Simulation summary

With r²SCAN, we obtain for Ga2Te2S [Cc] a mean distance from S to its 2 nearest neighbours of 2.333 Å and a mean distance from Te to its 2 nearest neighbours of 2.610 Å.